GAM predicts that As3 Rh4 Sb1 Zr4 in No. 215 (remark: doubtful) has a mean electronic relative permittivity of 17.70 and a long-wavelength refractive index (mean over directions) of 4.207.

HSE predicts that Al9 Ir3 Mo4 Pt3 W5 in No. 1 has a theoretical band gap of 0.00 eV.

DFT-LDA gives a (100)-oriented Al3 Nb2 surface in No. 12 (thickness t = 3.5 Å) (remark: doubtful: it includes the strain energy of another functional's geometry) a surface energy of 2.18 J/m2.

PET-OMat-S (machine-learned potential) predicts that a neutral Ca-on-As antisite in CaYNi2As2 in P63/mmc (36-atom cell, from the pure elements) has a formation energy of 3.88 eV.

EAM (force field) predicts that Ag2 Pd1 in No. 62 has a volume of 16.5 Å³/atom.

r2SCAN+rVV10 predicts that V3Ru5 in Pbam has a density of states within about 0.4 eV of the Fermi level of 0.519 states/eV per atom.

r2SCAN+rVV10 gives Co4 Ru1 Zr5 in No. 123 a net magnetic moment of 0.40 μB/atom.

r²SCAN gives a (010)-oriented Pd2 S2 Y7 surface in No. 44 (thickness t = 22.3 Å) a mean distance to the nearest neighbour of 2.832 Å, a distance between the film's outermost nuclei of 21.13 Å and a shortest distance between two atoms of 2.730 Å.

rigid-ion Morse (force field) predicts that ordered Sn0.25Si0.75O2 in No. 115 has a volume of 19.6 Å³/atom.

DFT-LDA gives the neutral point defect Rh_Hf in Hf1 In1 Rh1 Ru1 in No. 216 (32 atoms/cell) (remark: doubtful: the average over energy may be far from the value at the Fermi level itself, and can even change the other way) a density of states within about 0.4 eV of the Fermi level of 0.368 states/eV per atom.

r²SCAN predicts that a (110)-oriented Rh1 Ru1 Ti1 Zn1 surface in No. 216 (thickness t = 6.4 Å) has a mean distance to the nearest neighbour of 2.523 Å, a distance between the film's outermost nuclei of 4.676 Å and a shortest distance between two atoms of 2.491 Å.

r²SCAN gives the (100) surface of Pd2Au3Sn2 in C2/m (4.6 Å film) a mean distance to the nearest neighbour of 2.715 Å, a distance between the film's outermost nuclei of 3.261 Å and a shortest distance between two atoms of 2.700 Å.

r²SCAN gives Al1 In3 La4 Zn4 in No. 6 a bulk modulus of 55 GPa.

HSE predicts that Sn substituting for Cu in Ir4Cu3O12 in Im-3 (1 in 6) has a density of states within about 0.4 eV of the Fermi level of 0.320 states/eV per atom.

r²SCAN gives a neutral C vacancy in Lu5Ge3C in P63/mcm (36-atom cell) a mean outward shift of the defect site's first shell of neighbours of 0.259 Å and a largest shift of a host atom of 0.280 Å.

HSE gives the neutral point defect Vac_Mg (14-fold site) in Au1 Cu1 Mg4 Rh2 in No. 166 (32 atoms/cell) a density of states within about 0.4 eV of the Fermi level of 0.295 states/eV per atom.